Computed values

Zn₃LaGe in No. 63 by DFT (r2SCAN) => shear modulus 49 GPa, Young's modulus 122 GPa
gadolinium bromotungstate (GdWO₄Br) in No. 2 by DFT (r2SCAN) => shear modulus 20 GPa, Young's modulus 53 GPa